First-principles data

compound	symmetry	case	theory	remark	result
bare Cu(110) surface	-	ordered monolayer of the carboxylic acid C5H10O2 (R-COOH → RCOO* + ½ H2, R = butyl), 4.46 molecules/nm², 2 per cell	rev-vdW-DF2	-	number of gauche bonds in the tails 0 per cell; mean number of bonds to the surface 2 per molecule; mean bond length from the molecule's O to the surface's Cu 1.94 Å
hydroxylated monoclinic HfO2(-111), with 2.3 terminal OH and 2.3 bridging OH per nm²	-	C atom (bonded to N and 3 C; one of 2 alike) of intact adsorbed Mo(NtBu)2(NMe2)2, coverage 0.57 per nm²	HSE06 ΔSCF on r2SCAN+rVV10 geometries	not checked against measurements	core-level C 1s binding-energy shift (relative to C bonded to N and 3 C in gaseous Mo(NtBu)2(NMe2)2) -0.06 eV
amorphous oxide of In and Zn in the atomic ratio 5:1	-	In atom (bonded to 6 O; 3.90 Å from the defect) at interstitial H (charge -1; as H on metal; nearest metals In at 1.8 Å, In at 1.9 Å, Zn at 2.2 Å, Zn at 3.5 Å and In at 3.5 Å)	r²SCAN	not checked against measurements; a learned potential made the glass; usually not the lowest form at this charge; without the cell's charged background, about 0.2 eV higher per unit of positive charge; with the core hole its sign may differ	initial-state In 1s binding-energy shift (relative to its element's mean in the defect-free film) -0.11 eV; initial-state In 1s binding-energy shift (relative to the same atom without the defect) -0.02 eV
α-quartz germania	-	substitutional F on the O site complexed with a vacant O site (FO–VO), charge 0, spin 1/2, about C1 symmetry, nucleus: O with 2 Ge at 1.76 to 1.77 Å, 4.38 Å from the atom with the most spin	r2SCAN on HSE06 geometries	this charge is never the stable one; in a test radical the isotropic part was over 25% off the all-electron value	isotropic ¹⁷O hyperfine coupling a -73.6 MHz; axial ¹⁷O hyperfine coupling b (A∥ = a + 2b) -4.62 MHz
surface obtained by adding 8.4 Cl atoms per nm² to the bare (100) face of TiN	-	recoil ejection of TiCl from the surface, T = 0 K, supercell area 0.71 nm², outward normal recoil of the whole TiCl species, with its Ti atom 2.21 Å deeper than the topmost atom and 5 Ti–N bonds to the surface	r²SCAN	-	mean length of its Ti-N bonds to the surface (before the kick) 2.16 Å; Ti-Cl bond length within the group (before the kick) 2.21 Å; total Bader charge of the group (before the kick) 1.44 e; Bader charge of the kicked Ti (before the kick) 1.93 e; mean Bader charge of the N bonded to it (before the kick) -1.64 e
4H-silicon carbide	-	substitutional As on the Si site complexed with substitutional Cl on the C site (AsSi–ClC), 4H polytype, charge -1, spin 1/2, on the hexagonal site of C and the hexagonal site of Si, about C1 symmetry, nucleus: Si with 3 C at 1.83 to 1.84 Å and 1 Cl at 2.40 Å, with the most spin	HSE	-	net spin on the atom (in its Voronoi cell) 0.289 electrons; net s spin on the atom (in its PAW sphere) 0.012 electrons; net p spin on the atom (in its PAW sphere) 0.113 electrons; net d spin on the atom (in its PAW sphere) 0.018 electrons
C (carbon)	#227	mode I cleavage on (311)	r²SCAN	this method missed its lab check; leaves out plastic flow and lattice trapping	Griffith mode-I fracture toughness (lowest over the crack front's directions) 3.32 MPa m^0.5; Griffith mode-I fracture toughness (highest over the crack front's directions) 3.35 MPa m^0.5
W₂N (ditungsten nitride)	#141	substrate-free layer, 0.64 nm thick, parallel to the (100) plane, 3-atomic-layer-thick film	RPBE on rescaled r2SCAN geometries	this method missed its lab check on elements' work functions	work function 3.91 eV
amorphous In-Ga-Zn oxide (In:Ga:Zn = 1:3:6)	-	Zn atom (bonded to 3 O and 1 H; to 4 O without the defect; 1.67 Å from the defect) at an O vacancy holding two H (charge 0; as two H on metals; the missing O was bonded to 4 Zn; nearest metals Zn at 1.8 Å, Zn at 2.1 Å, Zn at 2.4 Å, Zn at 2.8 Å and Ga at 3.4 Å)	r²SCAN	such values missed their lab check; a learned potential made the glass	quadrupole coupling C_Q of ⁶⁷Zn -10.2 MHz; field-gradient asymmetry η 0.88
complex of one oxygen vacancy and 2 hydrogen atoms near the a-La₂O₃/a-HfO₂ interface	-	0.5 angstroms inside the HfO₂ (amorphous) from interface 1	HISS	one site in one model; a metastable level in HSE06; the glass itself may hold the carrier; includes a wider rearrangement of the stack; its depth differs with its charge; the same calculation in HSE06 missed its lab check	transition level above valence band of amorphous La2O3 (+2/+1) 4.72 eV
H-decorated B_C near the interface of SiO₂ on 4H-SiC(112̄0)	-	interface 1, depth 2.2 Å on the 4H-SiC side	HSE	one site in one model; not checked against measurements	binding energy (positive if bound) relative to a free H atom (charge -1 before and after) 1.01 eV; binding energy (positive if bound) relative to a free H atom (Fermi level at mid-gap of 4H-SiC) 2.58 eV; binding energy (positive if bound) relative to a free H atom (Fermi level at the CBM of 4H-SiC) 1.01 eV
the reaction (CH3)3CNH2* → CH3C(CH2)(CH3)NH2* + H* on Ru(0001) precovered with 11.8 F per nm²	-	1.02 nm² cell	harmonic transition-state theory on optB88-vdW//rev-vdW-DF2	the same calculation in rev-vdW-DF2 missed its lab check on clean surfaces' barriers; the barrier may be too high, as the path starts above the reactants' lowest state; any barrier to entering the layer is left out; may be too fast, as any rise to the separated fragments isn't counted	log10 of the reaction probability per collision from the gas (300 °C, if the layer doesn't block it) -1.3
interstitial H near the interface of amorphous HfO2 on monolayer WSe2	-	5.3 Å into the amorphous HfO2 from interface 1, bonded to 1 O at charge +1, bonded to 3 Hf at charge -1	r2SCAN+rVV10	one site in one model; its depth differs with its charge; the same calculation in HSE06 missed its lab check	transition level above valence band of monolayer WSe2 (+1/-1) 1.27 eV
α-aluminum oxide	-	substitutional Au on the Al site (AuAl), total spin moment of 1 μB in the -1 charge state and 0 μB in the -2 charge state	r²SCAN	such values missed their lab check	relaxation energy (charge -1, from the geometry of charge -2) 1.38 eV; Huang Rhys factor (charge -1, from the geometry of charge -2) 60; effective phonon energy (charge -1, along the -1/-2 configuration coordinate) 17 meV; relaxation energy (charge -2, from the geometry of charge -1) 1.67 eV; Huang Rhys factor (charge -2, from the geometry of charge -1) 77; effective phonon energy (charge -2, along the -1/-2 configuration coordinate) 17 meV
gaseous SiO	-	name: silicon monoxide	G0W0@ωB97X-D3(BJ)//ωB97X-D3(BJ)	-	binding energy of occupied level 1 (counted from the highest, with levels of like energy grouped) 11.6 eV; binding energy of occupied level 2 (counted from the highest, with levels of like energy grouped) 12.1 eV; binding energy of occupied level 3 (counted from the highest, with levels of like energy grouped) 15.1 eV
HfO₂/SiO₂/Si(110)	-	O atom (bonded to 2 Si at 1.67 to 1.71 Å with an angle of 121°; 2.6 Å from the defect's centre; 0.9 Å into the amorphous SiO2 from the Si/SiO2 interface at the channel's upper face) at an O vacancy (charge 0; 2.2 Å into the amorphous SiO2 from the SiO2/HfO2 interface nearest the channel's upper face) in a stack	HSE06 ΔSCF	atoms' shifts narrowly missed their lab check; one small model of the interface	core-level O 1s binding-energy shift (relative to the mean line inside the amorphous SiO2 on the channel's upper face without the defect) -1.81 eV
a single Rh adatom at a B step (with a triangular microfacet) of Pt(111)	-	-	transition-state theory on RPBE with PBEsol's prefactor	the same calculation in r2SCAN+rVV10 missed its lab check on barriers; functionals disagree on its spin	rate per path of hopping on the terrace (25 °C) 2.3e+08 s⁻¹; rate per path of hopping on the terrace (100 °C) 1.5e+09 s⁻¹; rate per path of hopping on the terrace (250 °C) 1.3e+10 s⁻¹; rate per path of hopping on the terrace (400 °C) 4.2e+10 s⁻¹
α-cristobalite SiO2(101) with 4.9 single silanols per nm²	-	reaction O-GeH3* + NH3 → O-GeH2(NH2)* + H2 (co-reactant's ligand exchange; following O-H* + Ge2H6 → O-GeH3* + GeH4; the grafted Ge is bonded to one O of the surface; GeH3 = germyl), 1.63 nm² cell	transition-state theory on HSE06-D3(BJ)//r2SCAN+rVV10 with a ωB97M-V cluster correction	r2SCAN+rVV10 missed its lab check on barriers	log10 of the rate constant of crossing the barrier in s⁻¹ (from the adsorbed state, 300 °C) -5.6; log10 of the rate constant of crossing the barrier in s⁻¹ (from the adsorbed state, 400 °C) -3.3
hydroxylated m-ZrO₂(1̄11) at a bridging OH coverage of 4.5 nm⁻²	-	F atom (bonded to S, and to Zr of the surface) of intact adsorbed SF6, coverage 0.75 × 10¹⁴ cm⁻²	r2SCAN ΔSCF on r2SCAN+rVV10 geometries	not checked against measurements; less sure, as electrons probably drifted into a level that the hole pulls down	core-level F 1s binding-energy shift (relative to F bonded to S in gaseous SF6) -1.16 eV; final-state (screening) part of the F 1s shift (relative to F bonded to S in gaseous SF6) -1.62 eV
co-substituted layered hexagonal Al₀.₇₅Sc₀.₂₅N (no buckling allowed) with Be at a cation fraction of 2.08% and O at an anion fraction of 2.08%	-	stress-free, Al₃₅Sc₁₂BeN₄₇O SQS supercell, one configuration	HSE06 on r2SCAN+rVV10 geometries	this method missed its lab check	calculated band gap (counting any defect levels) 3.1 eV
amorphous oxide of Ga and Zn in the atomic ratio 1:1	-	Ga atom (bonded to 5 O at 1.86 to 2.14 Å), pristine, quenched model 4	LAK on r2SCAN geometries	such values missed their lab check; a learned potential made the glass	quadrupole coupling C_Q of ⁷¹Ga 12.7 MHz
Ir (fcc) sigma-7 (321)[1̄11] symmetric tilt grain boundary with Ta solute	-	solute coverage of one atom per 0.83 nm²	GGA-PBEsol	only its sign in r2SCAN was checked against measurements	Rice-Wang change in the work of separation per solute atom (negative if embrittling) (solute at its most stable site on either fracture surface) -0.14 eV
transition state of the gas-phase protolysis Pt(CH3)(NH2)(cod) + NH3 → Pt(NH2)2(cod) + CH4	-	singlet path; cod: 1,5-cyclooctadiene	ωB97X-D3(BJ)	-	H-C distance (forming bond) 1.46 Å; H-C Mayer bond order (forming bond) 0.46
aqueous Si-O scission with F⁻ as the etching species (SiF₃-OSiH₃ cluster for SiO₂)	-	associative path, 1 extra explicit water, 1 M etchant	ωB97M-V/SMD//B3LYP-D4	this method missed its lab check; with so few waters the separated reactants lie too high, so the etchant seems too reactive	electronic energy of the fourth transition state relative to the separated reactants (Si-O breaks) -90.6 kJ/mol; electronic energy of the product complex relative to the separated reactants -119.4 kJ/mol
amorphous InGaZnO_x (In/Ga/Zn molar ratio 3/2/1)	-	O atom (bonded to 1 In, 1 Ga and 2 Zn; to 1 Ga and 2 Zn without the defect; 2.85 Å from the defect) at an O vacancy holding one H (charge -1; as H on metal; the missing O was bonded to 1 In, 1 Ga and 1 Zn; nearest metals In at 1.7 Å, Ga at 1.8 Å, Ga at 2.7 Å, Ga at 3.1 Å and In at 3.7 Å)	r²SCAN	such values missed their lab check; a learned potential made the glass; metals trap two of the electrons, and in HSE06 such forms are almost never as stable as charge +1; includes a lasting rearrangement of the glass	quadrupole coupling C_Q of ¹⁷O -1.36 MHz; field-gradient asymmetry η 0.22
Si(100)-(2×1):Br (one Br on each dimer atom) with 6.8 Br per nm² replaced by F	-	reaction Br(surface) + HF(g) → F(surface) + HBr(g), 1.18 nm² surface cell	HSE06//r2SCAN+rVV10	r2SCAN+rVV10 missed its lab check on metals	mean reaction energy (from zero up to this coverage) -0.16 eV; mean reaction energy (from 5.1 per nm² up to this coverage) -0.12 eV
an O vacancy with added H near the interface of amorphous HfO2 on amorphous InGaZnO4	-	0.8 Å into the amorphous InGaZnO4 from interface 1	r²SCAN	one site in one model; one charge is only metastable; the glass itself may hold the carrier; the passivant doesn't stay bonded at the defect; includes a wider rearrangement of the stack; the same calculation in HSE06 missed its lab check	transition level above valence band of amorphous InGaZnO4 (+3/+1) 2.42 eV
reduced-density amorphous InGaZnO₄ (ρ = 4.75 g cm⁻³)	-	In atom (neighbours O at 2.03, 2.12, 2.13 and 2.29 Å; H at 1.88 Å; nearest metal In at 3.10 Å; 1.88 Å from the defect) at an O vacancy holding one H (charge 0; as H on metal; the missing O was bonded to 3 In; nearest metals In at 2.3 Å, In at 2.3 Å, In at 3.0 Å, Zn at 3.2 Å and Ga at 3.2 Å)	r²SCAN	not checked against measurements; a learned potential made the glass; this method's Ga and In couplings were 30 to 70% too small in two measured radicals; the isotropic part lacks core polarization; this form is never the stable one in HSE06	isotropic ¹¹⁵In hyperfine coupling -33.7 MHz; principal ¹¹⁵In hyperfine value (smallest in size) -28.1 MHz; principal ¹¹⁵In hyperfine value (middle in size) -36.2 MHz; principal ¹¹⁵In hyperfine value (largest in size) -36.8 MHz
bixbyite yttria	-	substitutional Si on the Y site complexed with interstitial H (Si_Y–Hᵢ), charge +1, spin 1/2, on the Y site with 6 O at a mean 2.28 Å, about C1 symmetry, nucleus: O with 1 Si at 1.66 Å and 3 Y at 2.37 to 2.68 Å, 1.66 Å from the atom with the most spin	DD-PBE0 on HSE06 geometries	this charge is never the stable one	isotropic ¹⁷O hyperfine coupling a -41.7 MHz; axial ¹⁷O hyperfine coupling b (A∥ = a + 2b) -8.30 MHz; quadrupole coupling eQVzz/h of ¹⁷O -3.69 MHz; net spin on the atom (in its Voronoi cell) 0.051 electrons
bare Rh(111)	-	ordered monolayer of the phosphonic acid C10H6F17O3P (R-PO(OH)2 → RPO3* + H2, R = 1H,1H,2H,2H-perfluorodecyl), 2.68 molecules per nm², 1 per cell	BEEF-vdW on rev-vdW-DF2 geometries	this kind of calculation missed its lab check; such changes were mostly too negative	change in work function on coating 1.19 eV
Mo₃Si (trimolybdenum silicide)	#223	unsupported nanowire of diameter 0.78 nm with its axis along [100], made, 16 atoms per unit cell, composition Mo₁₂Si₄	RPBE on rescaled r2SCAN geometries	this method missed its lab check on elements' work functions	work function 4.21 eV
2H-MoS2	P63/mmc	Nb on Mo's site next to P on S's site, 2H polytype, at the measured lattice, charge 0, atom: S with 2 Mo at 2.40 Å and 1 Nb at 2.45 Å, 2.5 Å from the defect	r²SCAN	-	Bader charge of S (ground state) -0.70 e; change in the Bader charge of S (from the perfect crystal) -0.08 e